Computed values

Within GGA-PBE, AgCuIn2S4 (I-4) is found to have a volume of 23 Å³ per atom.